DFT results

formula; symmetry; system; functional; remark; result
4H-SiC; -; molybdenum in an interstitial position, neutral defect in the 4H polytype; r²SCAN; -; "on-site spring constant k_min of molybdenum in the most compliant direction 25.4 eV/Å²; on-site IFC of Mo (intermediate axis) 49.5 eV/Å²; largest eigenvalue of the on-site force-constant matrix of Mo 49.5 eV/Å²"
interstitial H atom near the interface of Al₂O₃ with GaN(0001); -; 4.6 Å into the amorphous Al2O3 from interface 2, the N face, (000-1), of GaN against Al2O3, bonded to 1 O at charge +1, bonded to 1 Al at charge -1, Fermi level at the VBM of GaN, against H2 molecules; HISS; "one site in one model; its depth differs with its charge; not checked against measurements"; formation energy of the +1 charge state -2.65 eV
A-La₂O₃; -; manganese dopant on a lanthanum site, μ_tot(q = +2) = 2 μB, μ_tot(q = +1) = 3 μB; HISS; "one charge is never the lowest (negative U); the host also self-traps holes; such values missed their lab check"; "photon energy of vertical emission on hole capture at charge +1, if radiative 0.12 eV; Franck-Condon photoionization energy for hole release from charge +2 3.32 eV"
GaN(0001), with three Cl for every four top Ga atoms; -; reaction Ga* + Cl* + CH4(g) → Ga(CH3)* + HCl(g) at a top Ga atom (originally bonded to 3 N and 2 Cl), simulation cell with a 1.05 nm² cross-section parallel to the surface; rev-vdW-DF2//r2SCAN+rVV10; "not checked against measurements; the polar slab has an unscreened field"; ligand-uptake reaction energy 1.27 eV
gaseous SF⁻; -; singlet, anion of: sulfur monofluoride; ωB97X-D3(BJ); -; "Hirshfeld atomic charge of S -0.71 e; Hirshfeld atomic charge of F -0.29 e"
w-Al₀.₇₅Sc₀.₂₅N:(Zn,O) with Zn substituting 4.17% of cations and O substituting 4.17% of anions; -; σ = 0, Al₃₄Sc₁₂Zn₂N₄₆O₂ SQS (one configuration), lowest path found for P reversal of 48 f.u., no constraint on the path; r2SCAN+rVV10; -; "volume per cation at the transition state 22.78 Å3; lattice parameter ratio c/a of the transition-state structure 1.541; calculated band-gap energy (at the transition state) 3.03 eV"
orthorhombic Pca2_1 ZrO₂ with Gd and Sc on 6.25% and 6.25% of the cation sites and compensating V_O on 3.12% of the O sites; -; σ = 0, Zr₂₈Gd₂Sc₂O₆₂ SQS (one configuration), lowest path found for P reversal of 32 f.u., no constraint on the path; HSE06 on r2SCAN+rVV10 geometries; "not checked against measurements; a more distorted form of the stress-free polar phase is lower"; ferroelectric switching barrier 17.1 meV per formula unit
clean (101̄0)-oriented slab of wurtzite ZnO; -; reaction Zn* + MoF6(g) → [1 Mo in Zn's place, with 4 F adsorbed]* + ZnF2(g) at a top Zn atom (originally bonded to 3 O), simulation cell with a 1.34 nm² cross-section parallel to the surface; ωB97M-V//r2SCAN+rVV10; not checked against measurements; conversion energy ΔE_conv -1.90 eV
isolated neutral Cs–Tl diatomic system; -; sign convention: + for a positive Tl end, state: lowest found; scalar-relativistic r2SCAN; -; "dipole moment at R = 0.9 Å 1.34 D; dipole moment at R = 1 Å -1.56 D; dipole moment at R = 1.1 Å -3.25 D; dipole moment at R = 1.2 Å -4.27 D; dipole moment at R = 1.3 Å -4.96 D; dipole moment at R = 1.4 Å -5.49 D"
clean GaAs(001)-β2(2×4); -; "reaction H2S(g) → SH* + H* (dissociative adsorption; SH goes to the Ga atom and H to the As atom) at a threefold atom at the trench's edge and the dimer atom that it bears (bare Ga and bare As), 2.55 nm² cell"; rev-vdW-DF2//r2SCAN+rVV10; not checked against measurements; "adsorption energy before reaction, E(adsorbed) − E(separated) -0.66 eV; E_rxn (product vs. separated reactants) -0.85 eV"
beta-Ga₂O₃; C2/m; gold in an interstitial position; r2SCAN with HSE06 band edges; "a lower state may be missing; spin-orbit coupling matters here, and is left out; less sure for a partly filled d or f shell; an unsure finite-size correction; the host's gap may be too narrow"; "(3+/+) transition level above the valence band 1.18 eV; (3+/+) transition level below the conduction band 3.02 eV"
reaction MoH(Cp)* → MoH* + (Cp)* on Mo(111); -; -; RPBE//rev-vdW-DF2; this method puts whole depositions too far uphill; ΔE_r (each adsorbed species calculated separately) 0.43 eV
the gas-phase dissociation SnF4(PH3) → SnF4 + PH3; -; -; PBE0-D3(BJ)//ωB97X-D3(BJ); not checked against measurements; bond dissociation energy (BDE) at 0 K 0.61 eV
SiClOC(CH3)(CHC(CH3)(O)) adsorbed on Sc/Si-terminated ScSi(010) (axes c < a < b); -; -; rev-vdW-DF2; the program warned about an electronic state; "shortest C–Sc bond length between adsorbate and surface 2.44 Å; shortest O–Sc bond length between adsorbate and surface 2.01 Å; shortest bond from adsorbate Si to surface Si 2.49 Å; shortest Si–Sc bond length between adsorbate and surface 2.60 Å; shortest Cl–Sc bond length between adsorbate and surface 2.59 Å; longest carbon-carbon bond length in the adsorbate 1.52 Å"
Ga-doped Ge (Fd-3m, 8.1×10²⁰ cm⁻³, 1.85 at.% substitutional Ga); -; periodic charge-neutral doping, pristine r2SCAN lattice constants, SOC not included, using the L-valley conduction band edge; r²SCAN; "the same calculation in HSE06 missed its lab check; the band edge that is followed isn't the host's outermost in this method"; calculated E_g(doped) − E_g(undoped), taken between host-like band edges -0.038 eV
reactant-side complex (gas-phase ligand exchange, RhCl(CO)₂ + AlH(CH₃)₂ → RhH(CO)₂ + Al(CH₃)₂Cl); -; spin multiplicity 1; PBE0-D3(BJ)//ωB97X-D3(BJ); not checked against measurements; enthalpy relative to the separated reactants at 298 K -167.1 kJ mol⁻¹
dangling bond of O3≡Si• type near the SiO₂/Si₀.₇₅Ge₀.₂₅(110) interface (Si₀.₇₅Ge₀.₂₅ strained to Si); -; 4.3 Å into the amorphous SiO2 from interface 2, total charge 0, reaction: Si• + HF → Si-F + H; r²SCAN; "one path at one site in one model; not checked against measurements"; "forward barrier height 0.72 eV; activation energy of the reverse reaction 1.68 eV; energy change of the reaction (products minus reactants) -0.96 eV"
ALD surface step NH₃* + Cl* → NH₂* + HCl* on the Ni-terminated δ-Ni₂Si(100) slab (b < a < c convention); -; -; r2SCAN+rVV10//rev-vdW-DF2; not checked against measurements; ΔE_r (each adsorbed species calculated separately) 1.26 eV
amorphous SiO₂ with 4.1 OH per 100 Å² of surface; -; "reaction C3H9Si* + H2O → C3H10OSi + H* at a full inhibitor layer of (dimethylamino)trimethylsilane (bound by SiMe3(NMe2) + H* → SiC3H9* + C2H7N; 2.8 per nm²), 1.45 nm² supercell, gas pressure 10 Pa"; transition-state theory on r2SCAN+rVV10; "this method missed its lab check on layers' densities and losses; one patch of a glass that a learned potential made; the loss may only thin the layer; the slab has a lower form"; "log₁₀ of the net reaction rate per surface site (s⁻¹) at 150 °C, side reactions ignored -13.4; log₁₀ of the net reaction rate per surface site (s⁻¹) at 250 °C, side reactions ignored -10.7; log₁₀ of the net reaction rate per surface site (s⁻¹) at 350 °C, side reactions ignored -8.9; log₁₀ of the net reaction rate per surface site (s⁻¹) at 450 °C, side reactions ignored -7.5"
interstitial H near the interface of HfO2 on In-terminated InP(001); -; 0.1 Å into the amorphous HfO2 from interface 2, the lower cation-terminated (001) face of InP against HfO2, bonded to 1 O at charge +1, bonded to 1 O at charge -1; TASK; "one site in one model; a metastable level in HSE06; includes a wider rearrangement of the stack; the H stays a proton, with its electrons on the stack's own atoms; the same calculation in HSE06 missed its lab check"; defect transition level (0/-1) above E_V of InP 0.86 eV
solid C24H54O3Si3 (SMILES CC(C)(C)[Si]1(C(C)(C)C)O[Si](C(C)(C)C)(C(C)(C)C)O[Si](C(C)(C)C)(C(C)(C)C)O1); -; R3̄c molecular crystal with 2 formula units in the primitive unit cell; r2SCAN-D4//rev-vdW-DF2; the same calculation in rev-vdW-DF2 missed its lab check on differences between like compounds; "ΔE_sub (static, no vibrations) 133.8 kJ mol⁻¹; ΔH_sub(298 K) estimated as ΔE_static − 2RT 128.9 kJ mol⁻¹; D4 dispersion correction to the static sublimation energy 97.4 kJ mol⁻¹"
hydrogen interstitial in low-density a-InGaZnO₄ with a density of 5.24 g cm⁻³; -; -; HISS; "a learned potential made the glass; not checked against measurements; some of its traps are shallow in r2SCAN, and may ionise in a larger cell"; "σ of ε(+1/-1) over sites 0.24 eV; std. dev. of ε(+1/-1) across sites, each charge state taken after any hop to lower energy 0.24 eV"
surface reaction WO(OH)Cl₂_ads → WO₂Cl₂_ads + H_ads on single-crystal W(110); -; -; harmonic transition-state theory on optB88-vdW//rev-vdW-DF2; the same calculation in rev-vdW-DF2 missed its lab check on barriers; "log10 k_f(200 °C) in s⁻¹ 7.1; log10 k_f(300 °C) in s⁻¹ 8.1; log10 k_f(400 °C) in s⁻¹ 8.7"
perovskite cell of 8 SrTiO₃ units with 4 of its strontium atoms replaced by calcium; -; one quasi-random cell, (001) film clamped to the lattice of SrMoO3, space group Pm, pseudocubic axes a ≤ b, single domain at 0 K and fixed strain; r2SCAN+rVV10 with PBEsol's Born charges and ε∞; "this method missed its lab check; the perovskite cell's tilts and polarity may come from its cation order; for one orientation of the dopants; the cell is polar, so this may be a frozen ferroelectric's response; omits the quantum motion that keeps real SrTiO3 non-polar"; "out-of-plane dielectric constant between fields of ±1 MV/cm 55.7; P_ind normal to the film (E = 1 MV/cm) 4.85 μC cm⁻²; stored energy density at an out-of-plane field of 1 MV/cm 2.41 J/cm³"
(118)/[11̄0] STGB in C11b MoSi₂; -; -; r²SCAN; -; "nearest-neighbor Mo-Mo distance (shortest) 2.98 Å; minimum Mo-Si distance 2.41 Å; nearest-neighbor Si-Si distance (shortest) 2.28 Å"
an isolated pair of neutral Ar and I atoms; -; lowest electronic state found, positive if the I end is positive; scalar-relativistic r2SCAN; -; "dipole moment at R = 2 Å -2.94 D; dipole moment at R = 2.2 Å -2.46 D; dipole moment at R = 2.4 Å -1.97 D; dipole moment at R = 2.6 Å -1.53 D; dipole moment at R = 2.8 Å -1.13 D; dipole moment at R = 3 Å -0.82 D"
aqueous-phase Si–H bond breaking induced by the HF₂⁻ ion in the Si native-oxide model cluster Si(OSiH₃)(SiH₃)₂–H; -; extra explicit waters: 3, etchant: 1 M, mechanism: associative; r2SCAN-D4/SMD//B3LYP-D4; "this method missed its lab check; the change with temperature is unreliable; rough, as its top isn't a saddle"; log10 of the per-bond transition state theory rate in s⁻¹ at 80 °C in 1 M etchant -1.4
SiH₃* on Ni(111); -; 0.85 nm² of surface per periodic cell; RPBE//rev-vdW-DF2; not checked against measurements; "average formation energy per adsorbate at a coverage of 1.2 nm⁻², relative to gas-phase SiH₄ and H₂ -0.98 eV; average formation energy per adsorbate at a coverage of 2.4 nm⁻², relative to gas-phase SiH₄ and H₂ -0.96 eV; average formation energy per adsorbate at a coverage of 3.5 nm⁻², relative to gas-phase SiH₄ and H₂ -0.87 eV; average formation energy per adsorbate at a coverage of 4.7 nm⁻², relative to gas-phase SiH₄ and H₂ -0.73 eV"
zinc-blende ZnSe; F-43m; Sn on Zn's site, with the pure elements as reservoirs; r2SCAN with HSE06 band edges; not checked against measurements; "midgap formation energy 2.12 eV; ground-state defect charge for E_F − E_V = E_g/2 1 e"
a 4-layer stack of MoS2 in AbA BcB AbA BcB stacking; -; sites lettered from the bottom, anions in capitals; rev-vdW-DF2; not checked against measurements; "distance between neighboring atomic planes at the interface of layers 1 and 2 from the bottom 3.018 Å; distance between neighboring atomic planes at the interface of layers 2 and 3 from the bottom 3.018 Å; distance between neighboring atomic planes at the interface of layers 3 and 4 from the bottom 3.020 Å"
bridged organosilica glass (SiCOH) with 25% CH₂ and 75% O bridges (simulated as Si₃₂C₁₆O₄₈H₃₂); -; one Kr atom, at the diffusion bottleneck of one supercell, ring containing 10 Si, 3 C and 7 O, centred 1.6 Å from the nearest atom of the undistorted network, closest approach Kr···H 2.42 Å; transition-state theory on r2SCAN+rVV10; "not checked against measurements; the glass is a bond-switching model; may hold only below about 10^5 Pa; uncertain by an order of magnitude or more; a real film may be far more permeable"; common logarithm of that cell's permeation coefficient in mol/(m s Pa) for a dilute gas at 25 °C -39.6
Ta; Im3̄m; under uniaxial strain perpendicular to (110), in-plane lattice parameters fixed; r²SCAN; "not checked against measurements; in r2SCAN an instability sets in before the peak"; "σ_ideal (uniaxial strain, first true-stress peak) 36.4 GPa; engineering strain corresponding to the ideal tensile strength 33 %; theoretical strength as a fraction of the constrained modulus 0.124"